Calculations on gaseous RuCl(OH) (name: chloro(hydroxo)ruthenium) with binary-encounter-Bethe (BEB) theory on G0W0 levels//ωB97X-D3(BJ) (remark: not checked against measurements) yield an electron-impact ionization rate coefficient (Maxwellian electrons, kT = 2 eV) of 3.2e-16 m³/s, an electron-impact ionization rate coefficient (Maxwellian electrons, kT = 3 eV) of 2.6e-15 m³/s, an electron-impact ionization rate coefficient (Maxwellian electrons, kT = 5 eV) of 1.7e-14 m³/s and an electron-impact ionization rate coefficient (Maxwellian electrons, kT = 10 eV) of 8.3e-14 m³/s.

With binary-encounter-Bethe (BEB) theory on G0W0 levels//ωB97X-D3(BJ), we obtain for gaseous GaH3(NHMe2) (name: (dimethylamine)trihydridogallium) (remark: not checked against measurements) an electron-impact ionization rate coefficient (Maxwellian electrons, kT = 2 eV) of 3.5e-16 m³/s, an electron-impact ionization rate coefficient (Maxwellian electrons, kT = 3 eV) of 2.8e-15 m³/s, an electron-impact ionization rate coefficient (Maxwellian electrons, kT = 5 eV) of 1.8e-14 m³/s and an electron-impact ionization rate coefficient (Maxwellian electrons, kT = 10 eV) of 9e-14 m³/s.

Calculations on gaseous SeBr (name: selenium monobromide) with binary-encounter-Bethe (BEB) theory on G0W0 levels//ωB97X-D3(BJ) (remark: not checked against measurements) yield an electron-impact ionization rate coefficient (Maxwellian electrons, kT = 2 eV) of 4.2e-16 m³/s, an electron-impact ionization rate coefficient (Maxwellian electrons, kT = 3 eV) of 3e-15 m³/s, an electron-impact ionization rate coefficient (Maxwellian electrons, kT = 5 eV) of 1.7e-14 m³/s and an electron-impact ionization rate coefficient (Maxwellian electrons, kT = 10 eV) of 7.6e-14 m³/s.

With binary-encounter-Bethe (BEB) theory on G0W0 levels//ωB97X-D3(BJ), we obtain for gaseous GeMe3(NiPr2) (name: (diisopropylamino)trimethylgermane) (remark: not checked against measurements) an electron-impact ionization rate coefficient (Maxwellian electrons, kT = 2 eV) of 9.4e-16 m³/s, an electron-impact ionization rate coefficient (Maxwellian electrons, kT = 3 eV) of 7.1e-15 m³/s, an electron-impact ionization rate coefficient (Maxwellian electrons, kT = 5 eV) of 4.6e-14 m³/s and an electron-impact ionization rate coefficient (Maxwellian electrons, kT = 10 eV) of 2.4e-13 m³/s.

Calculations on gaseous Ru(allyl)(CO)2 (name: (allyl)dicarbonylruthenium) with binary-encounter-Bethe (BEB) theory on G0W0 levels//ωB97X-D3(BJ) (remark: not checked against measurements) yield an electron-impact ionization rate coefficient (Maxwellian electrons, kT = 2 eV) of 8.6e-16 m³/s, an electron-impact ionization rate coefficient (Maxwellian electrons, kT = 3 eV) of 5.6e-15 m³/s, an electron-impact ionization rate coefficient (Maxwellian electrons, kT = 5 eV) of 3.1e-14 m³/s and an electron-impact ionization rate coefficient (Maxwellian electrons, kT = 10 eV) of 1.5e-13 m³/s.

With binary-encounter-Bethe (BEB) theory on Hartree-Fock orbitals with an ωB97M-V threshold, we obtain for gaseous Mg(iPr)2 (name: diisopropylmagnesium) (remark: not checked against measurements) an electron-impact ionization rate coefficient (Maxwellian electrons, kT = 2 eV) of 9.5e-16 m³/s, an electron-impact ionization rate coefficient (Maxwellian electrons, kT = 3 eV) of 5.8e-15 m³/s, an electron-impact ionization rate coefficient (Maxwellian electrons, kT = 5 eV) of 3.2e-14 m³/s and an electron-impact ionization rate coefficient (Maxwellian electrons, kT = 10 eV) of 1.5e-13 m³/s.

With binary-encounter-Bethe (BEB) theory on G0W0 levels//ωB97X-D3(BJ), we obtain for gaseous Ta(NEt)F3 (name: (ethylimido)trifluorotantalum) (remark: not checked against measurements) an electron-impact ionization rate coefficient (Maxwellian electrons, kT = 2 eV) of 2.2e-16 m³/s, an electron-impact ionization rate coefficient (Maxwellian electrons, kT = 3 eV) of 2e-15 m³/s, an electron-impact ionization rate coefficient (Maxwellian electrons, kT = 5 eV) of 1.5e-14 m³/s and an electron-impact ionization rate coefficient (Maxwellian electrons, kT = 10 eV) of 8.7e-14 m³/s.

Calculations on gaseous Ga(allyl)Me (name: (allyl)(methyl)gallium) with binary-encounter-Bethe (BEB) theory on G0W0 levels//ωB97X-D3(BJ) (remark: not checked against measurements) yield an electron-impact ionization rate coefficient (Maxwellian electrons, kT = 2 eV) of 8.9e-16 m³/s, an electron-impact ionization rate coefficient (Maxwellian electrons, kT = 3 eV) of 5.1e-15 m³/s, an electron-impact ionization rate coefficient (Maxwellian electrons, kT = 5 eV) of 2.6e-14 m³/s and an electron-impact ionization rate coefficient (Maxwellian electrons, kT = 10 eV) of 1.2e-13 m³/s.

Calculations on gaseous Ti(MeCp)Cl3 (name: trichloro(methylcyclopentadienyl)titanium) with binary-encounter-Bethe (BEB) theory on G0W0 levels//ωB97X-D3(BJ) (remark: not checked against measurements) yield an electron-impact ionization rate coefficient (Maxwellian electrons, kT = 2 eV) of 6.8e-16 m³/s, an electron-impact ionization rate coefficient (Maxwellian electrons, kT = 3 eV) of 5.8e-15 m³/s, an electron-impact ionization rate coefficient (Maxwellian electrons, kT = 5 eV) of 3.9e-14 m³/s and an electron-impact ionization rate coefficient (Maxwellian electrons, kT = 10 eV) of 2e-13 m³/s.

Calculations on gaseous FeCpCl (name: chloro(cyclopentadienyl)iron) with binary-encounter-Bethe (BEB) theory on G0W0 levels//ωB97X-D3(BJ) (remark: not checked against measurements) yield an electron-impact ionization rate coefficient (Maxwellian electrons, kT = 2 eV) of 5.7e-16 m³/s, an electron-impact ionization rate coefficient (Maxwellian electrons, kT = 3 eV) of 4.2e-15 m³/s, an electron-impact ionization rate coefficient (Maxwellian electrons, kT = 5 eV) of 2.6e-14 m³/s and an electron-impact ionization rate coefficient (Maxwellian electrons, kT = 10 eV) of 1.3e-13 m³/s.

With binary-encounter-Bethe (BEB) theory on Hartree-Fock orbitals with an ωB97M-V threshold, we obtain for gaseous CoClBr (name: bromochlorocobalt) (remark: not checked against measurements) an electron-impact ionization rate coefficient (Maxwellian electrons, kT = 2 eV) of 1.9e-16 m³/s.

Calculations on gaseous Cu(CO)2 (name: dicarbonylcopper) with binary-encounter-Bethe (BEB) theory on G0W0 levels//ωB97X-D3(BJ) (remark: not checked against measurements) yield an electron-impact ionization rate coefficient (Maxwellian electrons, kT = 2 eV) of 9.3e-16 m³/s, an electron-impact ionization rate coefficient (Maxwellian electrons, kT = 3 eV) of 3.9e-15 m³/s, an electron-impact ionization rate coefficient (Maxwellian electrons, kT = 5 eV) of 1.6e-14 m³/s and an electron-impact ionization rate coefficient (Maxwellian electrons, kT = 10 eV) of 6.9e-14 m³/s.

With binary-encounter-Bethe (BEB) theory on G0W0 levels//ωB97X-D3(BJ), we obtain for gaseous NbF4(OiPr) (name: tetrafluoro(isopropoxo)niobium) (remark: not checked against measurements) an electron-impact ionization rate coefficient (Maxwellian electrons, kT = 2 eV) of 9.8e-17 m³/s, an electron-impact ionization rate coefficient (Maxwellian electrons, kT = 3 eV) of 1.3e-15 m³/s, an electron-impact ionization rate coefficient (Maxwellian electrons, kT = 5 eV) of 1.3e-14 m³/s and an electron-impact ionization rate coefficient (Maxwellian electrons, kT = 10 eV) of 9e-14 m³/s.

With binary-encounter-Bethe (BEB) theory on G0W0 levels//ωB97X-D3(BJ), we obtain for gaseous Si(NHtBu) (name: (tert-butylamido)silicon) (remark: not checked against measurements) an electron-impact ionization rate coefficient (Maxwellian electrons, kT = 2 eV) of 1.3e-15 m³/s, an electron-impact ionization rate coefficient (Maxwellian electrons, kT = 3 eV) of 6.7e-15 m³/s, an electron-impact ionization rate coefficient (Maxwellian electrons, kT = 5 eV) of 3.2e-14 m³/s and an electron-impact ionization rate coefficient (Maxwellian electrons, kT = 10 eV) of 1.4e-13 m³/s.

With binary-encounter-Bethe (BEB) theory on G0W0 levels//ωB97X-D3(BJ), we obtain for gaseous CuHCl (name: chlorohydridocopper) (remark: not checked against measurements) an electron-impact ionization rate coefficient (Maxwellian electrons, kT = 2 eV) of 1.6e-16 m³/s, an electron-impact ionization rate coefficient (Maxwellian electrons, kT = 3 eV) of 1.4e-15 m³/s, an electron-impact ionization rate coefficient (Maxwellian electrons, kT = 5 eV) of 9.8e-15 m³/s and an electron-impact ionization rate coefficient (Maxwellian electrons, kT = 10 eV) of 5.1e-14 m³/s.

With binary-encounter-Bethe (BEB) theory on G0W0 levels//ωB97X-D3(BJ), we obtain for gaseous SnMe2Br2 (name: dibromodimethyltin) (remark: not checked against measurements) an electron-impact ionization rate coefficient (Maxwellian electrons, kT = 2 eV) of 5.8e-16 m³/s, an electron-impact ionization rate coefficient (Maxwellian electrons, kT = 3 eV) of 4.8e-15 m³/s, an electron-impact ionization rate coefficient (Maxwellian electrons, kT = 5 eV) of 3.1e-14 m³/s and an electron-impact ionization rate coefficient (Maxwellian electrons, kT = 10 eV) of 1.5e-13 m³/s.